We ran DFT-r2SCAN on Zn4Se3S (R3m) and found that its bulk modulus is 68 GPa. We ran r2SCAN+rVV10 on tetragonal SO2F2 (No. 92) and found that its bulk modulus is 11 GPa. We ran DFT-r2SCAN on monoclinic SrY2F8 (No. 12) and found that its bulk modulus is 90 GPa. When trigonal Tl3InS2 (No. 157) is calculated with r2SCAN+rVV10, the bulk modulus is 24 GPa. When triclinic Zn8RhTi7N16 (No. 1) is calculated with DFT-r2SCAN, the bulk modulus is 168 GPa. When tetragonal Co2Ni (No. 139) is calculated with DFT-r2SCAN, the bulk modulus is 213 GPa. We ran r2SCAN+rVV10 on hexagonal CaZn5 (No. 191) and found that its bulk modulus is 76 GPa. When quaternary Heusler MnFeCoGa (No. 216) is calculated with DFT-r2SCAN, the bulk modulus is 136 GPa. We ran DFT-r2SCAN on BaCu3Si2 (Cmcm) and found that its bulk modulus is 90 GPa. When Ge3Sb2O9 (P63/m) is calculated with r2SCAN+rVV10, the bulk modulus is 44 GPa. When monoclinic Sc6Sb5Te (No. 12) is calculated with r2SCAN+rVV10, the bulk modulus is 72 GPa. We ran DFT-r2SCAN on orthorhombic CaZnSnS4 (No. 43) and found that its bulk modulus is 43 GPa. When tetragonal ZrV2Ga4 (No. 139) is calculated with r2SCAN+rVV10, the bulk modulus is 130 GPa. We ran DFT-r2SCAN on triclinic Ca16CoSi7O32 (No. 1) and found that its bulk modulus is 108 GPa. When orthorhombic GaRuO4 (No. 65) is calculated with DFT-r2SCAN, the bulk modulus is 198 GPa. When YTa3C4 (R-3m) is calculated with DFT-r2SCAN, the bulk modulus is 274 GPa. When triclinic Cu16Zn7MnSn8Se24S8 (No. 1) is calculated with DFT-r2SCAN, the bulk modulus is 67 GPa. We ran DFT-r2SCAN on orthorhombic Ti3ZnB4 (No. 47) and found that its bulk modulus is 201 GPa. When AgCoF6 (P-1) is calculated with r2SCAN+U, the bulk modulus is 28 GPa. When monoclinic PbNi7Ge12O32 (No. 8) is calculated with r2SCAN+U, the bulk modulus is 151 GPa. When orthorhombic LiSi2N3 (No. 36) is calculated with DFT-r2SCAN, the bulk modulus is 169 GPa. When tetragonal PtGaSn (No. 129) is calculated with r2SCAN+rVV10, the bulk modulus is 122 GPa. When monoclinic Cu2HgGeSe3S (No. 8) is calculated with DFT-r2SCAN, the bulk modulus is 66 GPa. When rhombohedral Li4SrP2 (No. 166) is calculated with r2SCAN+rVV10, the bulk modulus is 45 GPa. When tetragonal Gd2ReO5 (No. 85) is calculated with DFT-r2SCAN, the bulk modulus is 145 GPa. We ran DFT-PBEsol on orthorhombic HfCuGe (No. 62) and found that its bulk modulus is 156 GPa. We ran r2SCAN+rVV10 on tetragonal MgBeTe2 (No. 122) and found that its bulk modulus is 48 GPa. When orthorhombic V6SiC4 (No. 63) is calculated with DFT-r2SCAN, the bulk modulus is 253 GPa. We ran DFT-r2SCAN on LaTa3O9 (Pnma) and found that its bulk modulus is 189 GPa. When tetragonal CaCo2Si2 (No. 139) is calculated with r2SCAN+rVV10, the bulk modulus is 124 GPa. We ran DFT-PBEsol on TiTa3Nb2 (Cmmm) and found that its bulk modulus is 181 GPa. We ran DFT-r2SCAN on orthorhombic Mn2Pt5Ge (No. 65) and found that its bulk modulus is 204 GPa.